Simulation summary

Task: estimate the DFT-HSE06 result for the point defect Pt_Al in corundum (Al2O3) (energetically preferred configuration in each charge state) (remark: the supercell may bias an open shell's anisotropy; not checked against measurements).
Answer: change in formation energy at a hydrostatic volume change of -1.5% (charge -1, Fermi level at the valence band top) 305 meV, change in formation energy at a hydrostatic volume change of +1.5% (charge -1, Fermi level at the valence band top) -296 meV, change in formation energy at -2% biaxial strain in the (001) plane (charge -1, Fermi level at the valence band top) 597 meV, change in formation energy at +2% biaxial strain in the (001) plane (charge -1, Fermi level at the valence band top) -815 meV, change in formation energy at -1% strain under uniaxial stress along [100] in the most favourable orientation (charge -1, Fermi level at the valence band top) 103 meV and change in formation energy at +1% strain under uniaxial stress along [100] in the most favourable orientation (charge -1, Fermi level at the valence band top) -145 meV

Task: estimate the DFT-HSE06 result for B on Si's site next to S on Si's site in diamond cubic Si (space group Fd-3m) (in its lowest form at each charge).
Answer: change in formation energy at a hydrostatic volume change of -1.5% (charge 0) -122 meV, change in formation energy at a hydrostatic volume change of +1.5% (charge 0) 112 meV, change in formation energy at -2% biaxial strain in the (001) plane in the most favourable orientation (charge 0) -238 meV, change in formation energy at +2% biaxial strain in the (001) plane in the most favourable orientation (charge 0) 155 meV, change in formation energy at -1% strain under uniaxial stress along [110] in the most favourable orientation (charge 0) -97 meV and change in formation energy at +1% strain under uniaxial stress along [110] in the most favourable orientation (charge 0) -9 meV

Q: What does DFT-HSE06 give for the (F_i + O_F) complex in cubic CaF2 (energetically preferred configuration in each charge state) (remark: the supercell may bias an open shell's anisotropy; not checked against measurements)?
A: The change in formation energy at a hydrostatic volume change of -1.5% (charge -1, Fermi level at the valence band top) is 88 meV, the change in formation energy at a hydrostatic volume change of +1.5% (charge -1, Fermi level at the valence band top) is -86 meV, the change in formation energy at -2% biaxial strain in the (001) plane in the most favourable orientation (charge -1, Fermi level at the valence band top) is 99 meV, the change in formation energy at +2% biaxial strain in the (001) plane in the most favourable orientation (charge -1, Fermi level at the valence band top) is -296 meV, the change in formation energy at -1% strain under uniaxial stress along [110] in the most favourable orientation (charge -1, Fermi level at the valence band top) is 9 meV and the change in formation energy at +1% strain under uniaxial stress along [110] in the most favourable orientation (charge -1, Fermi level at the valence band top) is -42 meV.

Q: What does DFT-HSE06 give for Ta on Zr's site next to interstitial O in monoclinic ZrO2 (space group P21/c) (in its lowest form at each charge) (remark: not checked against measurements)?
A: The change in formation energy at a hydrostatic volume change of -1.5% (charge -1, Fermi level at the valence band top) is -55 meV, the change in formation energy at a hydrostatic volume change of +1.5% (charge -1, Fermi level at the valence band top) is 74 meV, the change in formation energy at -2% biaxial strain in the (001) plane (charge -1, Fermi level at the valence band top) is -116 meV, the change in formation energy at +2% biaxial strain in the (001) plane (charge -1, Fermi level at the valence band top) is 186 meV, the change in formation energy at -1% strain under uniaxial stress along [100] (charge -1, Fermi level at the valence band top) is -59 meV and the change in formation energy at +1% strain under uniaxial stress along [100] (charge -1, Fermi level at the valence band top) is 71 meV.